First-principles data

Crystal; Space group; Case; Functional; Result
Pb4MgTe2SSe2; I4mm; -; PET-OMat-S (machine-learned potential); energy of mixing from Pb4MgS3Se2 and Pb4MgTe3Se2 in the I4mm structure 26.20 meV/atom
CaTa2O6; C2/m; neutral Ta vacancy, 36-atom cell; r2SCAN+rVV10; "net spin moment of the cell 1 μB; largest spin moment on one atom 0.470 μB"
AgPdZr; I4mm, no. 107; (110) face, film thickness 7.4 Å; mBEEF; density of states within about 0.2 eV of the Fermi level 0.655 states/eV per atom
C8NbTa7; R-3m, no. 166; Cl_C center (site 1 of 4), 4.17% Cl substitution; HSE06; density of states within about 0.4 eV of the Fermi level 0.261 states/eV per atom
SrRuO3; I4/mcm; Si substituting for O (6-fold site), 1 in 24; r2SCAN; "lattice constant a 5.537 Å; lattice constant c 8.194 Å; mean distance from the doped site to its 2 nearest neighbours 2.054 Å; change in volume per atom 3.538 %"
Cs2I3K; -; (11-20) film, ~10 Å thick ({110} of the parent cubic lattice); PBEsol; computed band gap 3.57 eV
PtRh4; I4/m, no. 87; (101) face, film thickness 9.7 Å; vdW-DF3-opt1; work function 5.00 eV
AlGaN5Sc3; Imm2, no. 44; -; HSE06; "lattice constant a 3.074 Å; lattice constant b 4.410 Å; lattice constant c 15.34 Å; density 4.818 g/cm³; mean distance to the nearest neighbour 2.137 Å; shortest distance between two atoms 2.099 Å"